Simulation summary

According to r²SCAN, Fe3RuCu2Al6 (I4mm) has a net spin moment of 0.40 μ_B/atom. According to TASK, CoCu₅ (P4/mmm) (+2.25% [001] uniaxial strain, lateral dimensions fixed) has a net spin moment of 0.32 μ_B/atom. At the r²SCAN level, Cs₂FeF₅ (P4/mmm) shows a net spin moment of 0.00 μ_B/atom. At the SOGGA level, CaMn₂Bi₂ (I4/mmm) (external pressure of 0.5 GPa) shows a net spin moment of 0.00 μ_B/atom. According to BLYP, hexagonal Mn₃Ge (-2.25% [0001] uniaxial strain, lateral dimensions fixed) has a net spin moment of 1.47 μ_B/atom. As measured, unstrained Mn3Ge (D0_22, I4/mmm) has a saturation moment per atom of 0.23 μB (298 K, composition Mn3.4Ge). At the rev-vdW-DF2 level, Mn₂AuC (C2/m) shows a net spin moment of 1.27 μ_B/atom. According to HSE06+D3(BJ), AuO2F6 (P-1) (at 3 GPa) has a net spin moment of 0.11 μ_B/atom. According to PBEsol+SOC, FeRh (Pmma) (remark: not the ground state) has a net spin moment of 0.93 μ_B/atom. In the lab, FeRh (CsCl-type, Pm-3m) shows a saturation moment per atom of 1.85 μB (polycrystal, 52.0 at.% Rh; high-temperature ferromagnetic phase, extrapolated to 0 K, magnetization). At the r2SCAN+rVV10 level, MnRu2Sn (Fm-3m) (remark: not the ground state) shows a net spin moment of 0.80 μ_B/atom. At the r²SCAN level, Fe₂Co₃Ge (P-3m1) (under uniaxial strain of -1% in the [0001] direction) shows a net spin moment of 1.83 μ_B/atom. At the HSE06 level, NiAg₃ (C2/m) shows a net spin moment of 0.24 μ_B/atom. At the AM05+SOC level, LaPdMnGe₂ (I-4m2) ((110) plane strained biaxially by +2%) shows a net spin moment of 0.78 μ_B/atom.